Computed values

With r2SCAN+rVV10, we obtain for Sn3PbPo4 [No. 65] a heat of formation of -0.2 eV/atom.
With r2SCAN+U, we obtain for Sr6CaMn4O13 [P21] a Mn 3d PDOS per atom integrated over occupied states of 5.0, an occupied Mn 3d band centre relative to the VBM of -3.37 eV, an O 2p PDOS per atom integrated over occupied states of 5.2 and an occupied O 2p band centre relative to the VBM of -2.35 eV.